Calculations on In2Li3 (R-3m) with anisotropic Eliashberg theory in PBEsol yield an anisotropic Eliashberg Tc of 0.0 K.

Calculations on TiP-type HfP with anisotropic Eliashberg theory in PBEsol yield an anisotropic Eliashberg Tc of 0.0 K.

Calculations on BaSr2 (P-3m1) with anisotropic Eliashberg theory in PBEsol yield an anisotropic Eliashberg Tc of 0.0 K.

With anisotropic Eliashberg theory in PBEsol, we obtain for Zr4CN3 (R-3m) an anisotropic Eliashberg Tc of 5.2 K.

With anisotropic Eliashberg theory in PBEsol, we obtain for SnNi2Mg (Fm-3m) an anisotropic Eliashberg Tc of 0.1 K.

With anisotropic Eliashberg theory in PBEsol, we obtain for LiCoNbSe4 (R3m) an anisotropic Eliashberg Tc of 8.4 K.

With anisotropic Eliashberg theory in PBEsol, we obtain for InHgNb3Ti3 (R3) an anisotropic Eliashberg Tc of 14.8 K.

Calculations on Cu2TlSe2 (I4/mmm) with anisotropic Eliashberg theory in PBEsol yield an anisotropic Eliashberg Tc of 0.0 K.